Computed values

Formula & Symmetry & Case & Theory & Remark & Magnetic moment [μB/atom] \\
\hline
orthorhombic FeMo & #65 & - & PBE+rVV10L & - & 0.00 \\
MnFePd3Ni3 & P-4m2 & -0.5% uniaxial strain along [110] & PBEsol & - & 1.22 \\
Sr2Ni2Zn5F18 & P-1 & - & r2SCAN & - & 0.15 \\
cubic Co$_2$CuO$_4$ & #227 & - & PBE+U & doubtful: the cells may be in different spin or electronic states, so their differences needn't come from the stated change & 0.79 \\
VSSe & - & two-dimensional structure, under an in-plane biaxial strain of +0.5% & PBE+U & - & 0.33 \\
ZnFeNiO4 & Imma & - & r2SCAN & - & 0.17 \\
tetragonal InMn$_2$NaTe$_4$ & #121 & uniaxial ε_[110] = +4.5%, ε$_⊥$ = 0 & PBE & - & 0.00 \\
tetragonal MnMgTe$_2$ & #115 & +2.4% strain applied along the [001] axis & PBE & - & 0.00 \\
orthorhombic Ni$_2$CoMn & #47 & +1.5% isotropic strain within the (010) plane & PBEsol & - & 0.00 \\
CoCrGe2 & P21 & -1% uniaxial strain along [001] & vdW-DF2 & - & 0.24 \\
tetragonal MnNiCo$_2$ & #139 & - & PBE & - & 1.75 \\
orthorhombic VHfSe$_4$ & #65 & - & WC & - & 0.18 \\
orthorhombic MnCr$_5$Sb$_3$ & #44 & - & PBE & - & 0.24 \\
tetragonal Pb$_2$Mn$_2$Ca & #139 & FM state & LDA & - & 1.42 \\
cubic CuO$_2$ & #227 & -1% isotropic strain within the (001) plane & PBEsol & - & 0.00 \\
tetragonal MoNiPb$_2$O$_6$ & #87 & - & r2SCAN & - & 0.00 \\